First-principles data

PET-MAD-S 1.6 (machine-learned potential) predicts that the (010) surface plane of AgLa2Si (P21/m, no. 11) (d_slab = 4.4 Å) has a surface energy of 0.88 J/m2.
PBEsol predicts that the (110) surface plane of PdRuZr2 (P4/mmm, no. 123) (d_slab = 6.8 Å) has a surface energy of 1.72 J/m2.
PBEsol predicts that substitutional Ru on the Ir site in IrLa2Ge3 (P6/mmm, no. 191) (sublattice concentration 1/4) has a substitution energy of 0.79 eV.
HSE06 gives substitutional Ga on the Sb site in Cu2AgSrSb2 (P-3m1, no. 164) (sublattice concentration 1/8) a substitution energy of 0.59 eV.
HSE12 gives substitutional Te on the P site in Fe4MnB2P (Fmmm, no. 69) (sublattice concentration 1/4) a net spin moment of the cell of 52.28 μB and a largest spin moment on one atom of 3.211 μB.
r2SCAN+SOC predicts that neutral antisite C on the B sublattice (next to 2 B and 1 C) in LuB2C (Pbam, no. 55) (relative to the pure elements, supercell of 32 atoms) (remark: doubtful: it includes the strain energy of another functional's geometry) has a formation energy of 1.32 eV.
r²SCAN predicts that the (010) surface of Pb3ZnSTe3 (Amm2) (11.8 Å film) has a surface energy of 0.23 J/m2.
PBEsol predicts that W2S5O (C2/m) has a formation energy of -0.40 eV/atom.
vdW-DF-C09 predicts that P substituting for O (next to 1 Bi) in KBa2BiO5 (Immm) (1 in 20) has a net spin moment of the cell of 1 μB and a largest spin moment on one atom of 0.730 μB.
r2SCAN+SOC predicts that the (100) surface of Sc5GeTe5 (C2/m) (6.0 Å film) (remark: doubtful: it includes the strain energy of another functional's geometry) has a surface energy of 1.01 J/m2.
HSE06 gives the (11-20) surface plane of Sc2N (R-3m, no. 166) (d_slab = 9.6 Å) a work function of 3.20 eV.
HSE06 gives neutral antisite Ta on the vanadium sublattice in NbTaV2O8 (Immm, no. 71) (relative to the pure elements, supercell of 36 atoms) (remark: doubtful: it includes the strain energy of another functional's geometry) a formation energy of -0.22 eV.
r²SCAN predicts that a neutral Ta vacancy in TaFePt2 (P4/mmm) (32-atom cell) has a density of states within about 0.4 eV of the Fermi level of 0.613 states/eV per atom, a spin polarisation near the Fermi level of -20.16 %, a net spin moment of the cell of 14.85 μB and a largest spin moment on one atom of 2.882 μB.
vdW-DF2 gives the (10-10) surface of MoCo5 (P-62m) (7.5 Å film) a density of states within about 0.2 eV of the Fermi level of 1.455 states/eV per atom, a spin polarisation near the Fermi level of -46.73 % and a largest spin moment on one atom of 1.367 μB.
r²SCAN predicts that B2Al3In3Sb4As4 (C2) has an energy of mixing from BAl3Sb2As2 and BIn3Sb2As2 in the Cmm2 structure of 15.40 meV/atom.
PET-MAD-S 1.6 (machine-learned potential) gives Ca2Sc2AlSe6 (C2/m) a bulk modulus of 50 GPa.
r2SCAN+D3(BJ) gives substitutional C on the N site (site 1 of 3) in N5S5Cl (C2/c, no. 15) (sublattice concentration 1/20) a substitution energy of 2.20 eV.
r²SCAN predicts that IrRu3Hf4 (I4/mmm, no. 139) has a volume of 17.0 Å³/atom.
HISS predicts that substitutional Te on the S site (site 2 of 3) in indium(III) sulfide (P1, no. 1) (sublattice concentration 1/21) has a calculated widest gap near the Fermi level of 1.940 eV and a calculated gap between filled and empty levels of 1.940 eV. When undoped In2S3 (I41/amd) is measured, the band gap is 1.96 eV.
PBEsol gives a neutral Ti vacancy (next to 3 O) in Ti8CO4 (P-4m2) (26-atom cell) a density of states within about 0.4 eV of the Fermi level of 0.629 states/eV per atom.
HSE06 predicts that a neutral Ni vacancy defect (site 1 of 4) in SnNi8La3 (Cm, no. 8) (relative to the pure elements, supercell of 36 atoms) (remark: doubtful: it includes the strain energy of another functional's geometry) has a formation energy of -0.85 eV.
r²SCAN gives substitutional Sb on the Ge site in inverse Heusler CoMn2Ge (sublattice concentration 1/8) (remark: doubtful: the run may have ended in a false, metastable or unconverged electronic or spin state) a substitution energy of -0.48 eV.
PBEsol predicts that substitutional B on the Al site (site 3 of 3) in Al3Ga4InN8 (Cm, no. 8) (sublattice concentration 1/9) has a substitution energy of 2.14 eV.
r²SCAN gives Ir4BaGe6 (I-42m, no. 121) a density of states within about 0.4 eV of the Fermi level of 0.224 states/eV per atom.